r2SCAN meta-GGA gives triclinic rubidium barium zinc sulfide Rb2BaZn2S4 [P-1] (P-1 ordering, 25% unlike pairs) a formation enthalpy of -1.37 eV atom⁻¹. MACE-MPA-0+D3(BJ) (machine-learned potential) gives monoclinic Cs4BiAsO5 [Cm] (remark: without LO-TO splitting) a highest optical phonon frequency at Γ of 704 cm^-1. r2SCAN meta-GGA gives In5AlP5Sb [P3m1] (-1% uniaxial strain along [1-100]) an elastic strain energy of 0.545 meV/atom and a uniaxial stress (+ tensile, − compressive) of -0.773 GPa. PET-OMat-S (machine-learned potential) predicts that trigonal diuranium trinitride [P-3m1] (remark: without LO-TO splitting) has a highest optical phonon frequency at Γ of 469 cm^-1. HSE06 hybrid DFT gives monoclinic gallium hafnium zirconium nitride GaHfZr2N4 [P2/m] a cell volume per atom of 11.3 Å³/atom. HSE06+D3 predicts that rhombohedral hafnium titanium tin sulfide HfTiSnS6 [R-3] (+0.75% uniaxial strain parallel to [11-20]) has a cell volume per atom of 22.2 Å³/atom. r²SCAN+D3(BJ)-ATM predicts that tetragonal titanium palladium silicide TiPd5Si [P4/mmm] has a formation enthalpy of -0.70 eV atom⁻¹. MS2 predicts that tetragonal intermetallic La2Pt4InPb3 [P-4m2] has an electronic density of states near the Fermi level (within about 0.2 eV) of 0.536 states/eV per atom. r2SCAN meta-GGA predicts that cubic lutetium nickel oxide Lu2Ni2O7 [Fd-3m] has a cell volume per atom of 10.3 Å³/atom. r2SCAN meta-GGA predicts that tetragonal chromium platinum phosphide CrPt6P [P4/mmm] has a net magnetic moment μ of 0.55 μB/atom. r2SCAN meta-GGA predicts that YGa3 [Pm-3m] has an electronic density of states near the Fermi level (within about 0.2 eV) of 0.389 states/eV per atom and an average v_F of 7.993 10⁵ m/s. HSE12 gives tetragonal titanium germanide Ti2Ge [I4/mcm] a calculated bandgap energy of 0.00 eV.